Calculations on an As vacancy near the interface of HfO2 on GaAs(110) (5.0 Å into the GaAs from interface 1, the upper (110) face of GaAs against HfO2, at a site bonded to 4 Ga) with HSE06 (remark: one site in one model; a metastable level; this method missed its lab check) yield a position of the vertical +3 → +2 level above the top of the valence band of GaAs of 0.55 eV, a relaxation energy after the vertical transition from charge +3 to +2 of 0.44 eV, a position of the vertical +2 → +3 level above the top of the valence band of GaAs of -0.48 eV, a relaxation energy after the vertical transition from charge +2 to +3 of 0.59 eV and a mass-weighted structural difference between the equilibrium geometries in charge states +3 and +2 of 5.8 amu^½ Å.
Calculations on an As vacancy near the interface of pseudomorphic In0.5Ga0.5P on GaAs(001) (7.7 Å into the GaAs from interface 1, at a site bonded to 4 Ga) with HSE06 (remark: one site in one model; a metastable level; this method missed its lab check) yield a position of the vertical +3 → +2 level above the top of the valence band of GaAs of 0.42 eV, a relaxation energy after the vertical transition from charge +3 to +2 of 0.33 eV, a position of the vertical +2 → +3 level above the top of the valence band of GaAs of -0.33 eV, a relaxation energy after the vertical transition from charge +2 to +3 of 0.42 eV and a mass-weighted structural difference between the equilibrium geometries in charge states +3 and +2 of 5.1 amu^½ Å.